DFT results

crystal & case & theory & remark & segregation energy from its most stable site in bulk Mo (negative if bound) [eV] \\
\hline
interstitial F at the asymmetric 52.2° grain boundary (3 -4 0)/(2 -11 10) (Σ75) in bcc Mo & site ranked 2 of 129 from the most stable by a learned potential, 0.67 solute atoms per nm² & r2SCAN & not checked against measurements & -3.13 \\